DFT results

* tetragonal Cs2WF4Cl2 in No. 123: PET-MAD-S 1.6 (machine-learned potential) (remark: doubtful: it relaxed to a cell whose proportions differ from the given one's by over 8%) elastic constant C11 80.51 GPa, elastic constant C12 12.82 GPa, elastic constant C13 12.97 GPa, elastic constant C33 16.49 GPa, elastic constant C44 10.80 GPa
* hexagonal InB2As3 in No. 187, at 1 GPa: DFT (LDA) density of states within about 0.4 eV of the Fermi level 0.298 states/eV per atom
* Ba3MgNb2O9 in P-3m1, at 10 GPa: WC hole mass (harmonic mean over directions) 1.157 m_e
* hexagonal Y2MnCoO6 in No. 187: MACE-MPA-0 (machine-learned potential) (remark: not the ground state) bulk modulus 145 GPa
* orthorhombic WVC2 in No. 25: revTPSS (remark: doubtful: it includes the strain energy of another functional's geometry) energy of formation -0.20 eV per atom
* NiAl2 in Fm-3m: MS2 theoretical band gap 0.00 eV
* Al6SiGe in P-6m2, +3% uniaxial strain along [1-100], other dimensions held: DFT-PBE (remark: doubtful) energy relative to the unstrained cell 5.178 meV/atom
* Ba2ZrVS6 in P-3m1: DFT-r2SCAN net moment 0.00 μB per atom
* rhombohedral CdB2HfO6 in No. 148, +2.4% biaxial strain in the (0001) plane: DFT-PBEsol volume 11.0 Å³ per atom
* rock-salt NaH, -2.25% biaxial strain in the (001) plane, other dimensions held: DFT-PBEsol mean distance to the nearest neighbour 2.343 Å, shortest distance from Na to its first shell of neighbours 2.343 Å, longest distance from Na to its first shell of neighbours 2.397 Å
* monoclinic PtPdNi2 in No. 12: LAK net moment 0.60 μB per atom
* wurtz-stannite AgCd2GaS4: HSE06@PBE theoretical band gap 2.16 eV [lab value: optical gap = 2.15 eV (orthorhombic, 300 K)]